DFT results

Formula	Symmetry	System	Theory	Remark	Result
tetragonal FeGe2	#140	under uniaxial strain of -0.8% in the [001] direction	PBEsol+DMFT	-	maximum PM-phase persistent d-shell moment 0.929 Bohr magnetons; largest unscreened (instantaneous) d-shell local moment 1.896 Bohr magnetons; m*/m_band 2.651
hexagonal B2Co3Y	#191	-	PBEsol+DMFT	-	maximum PM-phase persistent d-shell moment 0.145 Bohr magnetons; largest unscreened (instantaneous) d-shell local moment 1.420 Bohr magnetons; m*/m_band 1.322
FeIr7	Fm-3m	at 20 GPa	PBEsol+DMFT	not the ground state	maximum PM-phase persistent d-shell moment 1.005 Bohr magnetons; largest unscreened (instantaneous) d-shell local moment 2.094 Bohr magnetons; m*/m_band 1.294
monoclinic O2Ti	#14	fixed HfO2 cell	PBEsol+DMFT	-	maximum PM-phase persistent d-shell moment 0.000 Bohr magnetons; largest unscreened (instantaneous) d-shell local moment 1.164 Bohr magnetons
tetragonal GaHfTi2	#123	-	PBEsol+DMFT	-	maximum PM-phase persistent d-shell moment 0.215 Bohr magnetons; largest unscreened (instantaneous) d-shell local moment 1.653 Bohr magnetons; m*/m_band 1.188
trigonal H6KLiRbRh	#156	-	PBEsol+DMFT	-	maximum PM-phase persistent d-shell moment 0.000 Bohr magnetons; largest unscreened (instantaneous) d-shell local moment 1.046 Bohr magnetons
orthorhombic InRh2Sn3	#42	-	PBEsol+DMFT	-	maximum PM-phase persistent d-shell moment 0.043 Bohr magnetons; largest unscreened (instantaneous) d-shell local moment 1.155 Bohr magnetons; m*/m_band 1.053
Hf2Zr4TiVN4	Imm2	-	PBEsol+DMFT	-	maximum PM-phase persistent d-shell moment 0.246 Bohr magnetons; largest unscreened (instantaneous) d-shell local moment 1.885 Bohr magnetons; m*/m_band 1.102
PdV2O6	P-1	on the lattice of CuV2O6	PBEsol+DMFT	-	maximum PM-phase persistent d-shell moment 0.029 Bohr magnetons; largest unscreened (instantaneous) d-shell local moment 1.438 Bohr magnetons
tetragonal Ga2LuPd2	#139	-	PBEsol+DMFT	-	maximum PM-phase persistent d-shell moment 0.025 Bohr magnetons; largest unscreened (instantaneous) d-shell local moment 0.752 Bohr magnetons; m*/m_band 1.014
half-Heusler NbRuSb	-	-	PBEsol+DMFT	-	maximum PM-phase persistent d-shell moment 0.060 Bohr magnetons; largest unscreened (instantaneous) d-shell local moment 1.701 Bohr magnetons
cubic FeNi7	#225	fixed FePd7 cell	PBEsol+DMFT	-	maximum PM-phase persistent d-shell moment 2.957 Bohr magnetons; largest unscreened (instantaneous) d-shell local moment 3.057 Bohr magnetons
V6C3N2	C2/m	on the lattice of Ti6C3N2	PBEsol+DMFT	-	maximum PM-phase persistent d-shell moment 0.238 Bohr magnetons; largest unscreened (instantaneous) d-shell local moment 1.803 Bohr magnetons; m*/m_band 1.309
orthorhombic Hf2N4VZr	#47	fixed Hf2ZrTiN4 cell	PBEsol+DMFT	-	maximum PM-phase persistent d-shell moment 2.174 Bohr magnetons; largest unscreened (instantaneous) d-shell local moment 2.547 Bohr magnetons
L12 NiPt3	-	strained +2.25% in shear between [110] and [001]	PBEsol+DMFT	-	maximum PM-phase persistent d-shell moment 0.483 Bohr magnetons; largest unscreened (instantaneous) d-shell local moment 1.076 Bohr magnetons; m*/m_band 1.731
hexagonal Hf3Nb2Sc	#189	-	PBEsol+DMFT	-	maximum PM-phase persistent d-shell moment 0.207 Bohr magnetons; largest unscreened (instantaneous) d-shell local moment 1.796 Bohr magnetons; m*/m_band 1.082
D022 VPt3	I4/mmm	+1.5% uniaxial strain along [110], other dimensions held	PBEsol+DMFT	-	maximum PM-phase persistent d-shell moment 0.680 Bohr magnetons; largest unscreened (instantaneous) d-shell local moment 1.986 Bohr magnetons; m*/m_band 1.411
monoclinic CsKO2Pd	#12	-	PBEsol+DMFT	-	maximum PM-phase persistent d-shell moment 0.029 Bohr magnetons; largest unscreened (instantaneous) d-shell local moment 0.834 Bohr magnetons
ScMnGe	P-62m	-	PBEsol+DMFT	-	maximum PM-phase persistent d-shell moment 3.165 Bohr magnetons; largest unscreened (instantaneous) d-shell local moment 3.403 Bohr magnetons
TaRu5Si4	P4/mmm	+0.75% biaxial strain in the (110) plane	PBEsol+DMFT	-	maximum PM-phase persistent d-shell moment 0.034 Bohr magnetons; largest unscreened (instantaneous) d-shell local moment 1.442 Bohr magnetons; m*/m_band 1.064
La2RuLi3	R-3m	-	PBEsol+DMFT	-	maximum PM-phase persistent d-shell moment 0.000 Bohr magnetons; largest unscreened (instantaneous) d-shell local moment 1.507 Bohr magnetons; m*/m_band 1.032
rhombohedral ordered Pd3Te1.5Se0.5	#146	-	PBEsol+DMFT	-	maximum PM-phase persistent d-shell moment 0.025 Bohr magnetons; largest unscreened (instantaneous) d-shell local moment 0.757 Bohr magnetons; m*/m_band 1.047
trigonal C2HfSi2V3	#156	-	PBEsol+DMFT	-	maximum PM-phase persistent d-shell moment 0.220 Bohr magnetons; largest unscreened (instantaneous) d-shell local moment 1.782 Bohr magnetons; m*/m_band 1.198
rhombohedral Al3CuNb2	#166	-	PBEsol+DMFT	-	maximum PM-phase persistent d-shell moment 0.083 Bohr magnetons; largest unscreened (instantaneous) d-shell local moment 1.733 Bohr magnetons